{"formula": "magnesium indium selenide (MgIn₂Se₄)", "sg": "C2/m", "xc": "r²SCAN", "calculated density [g cm⁻³]": 4.80, "signed distance to the hull of all other phases (positive above) [meV atom⁻¹]": -16, "cohesion energy [eV per atom]": 3.31}
{"formula": "G-phase Mg₆Ni₁₆Si₇", "xc": "r²SCAN", "formation energy [eV per atom]": -0.5}
{"formula": "Mn1 Os3 Ru1", "sg": "P2/m", "xc": "r²SCAN", "formation energy [eV per atom]": 0.0}
{"formula": "antimony selenoiodide (SbSeI)", "sg": "Pnma", "xc": "r2SCAN+D4", "theoretical min. direct gap [eV]": 1.70}